First-principles data

Compound  Symmetry  System  Method  Remark  Result
GeTiSe3  R-3  ultrathin sheet, N = 2 layers  rVV10  -  largest atomic spin magnetic moment 0.000 μB
Fe5Si2Ge  I4/mmm  -  WC  doubtful: it includes the strain energy of another functional's geometry  mixing enthalpy with respect to Im-3m Fe5Si3 and Im-3m Fe5Ge3 14.50 meV/atom
ordered Mg7In0.5Ga0.5  P4/mmm  point defect Pb(Ga), 1 of 4 replaced  r²SCAN  -  substitution energy -0.05 eV
Cd3HgZn2Te6  P3m1  -  GGA-PBEsol  -  c13 29.21 GPa; c33 76.79 GPa; c44 14.36 GPa; ν_VRH 0.334
MgHf2Pd9  P4/mmm  -  r2SCAN+SOC  -  density of electronic states g(E) within roughly 0.4 eV on either side of the Fermi level 0.487 states/eV per atom
Sr2SbBr(1 0 1) surface  I4_1/amd  5.8 Å thick  HSE  -  theoretical VBM–CBM gap 1.78 eV
Y5Ru4Ni(1 1 0) surface  P4/mmm  7.1 Å thick  r²SCAN  -  workfunction 3.79 eV
Au4Cu2Zn3  C2/m  (001) surface, 11.8 Å film  r²SCAN  -  surface energy γ 0.91 J m-2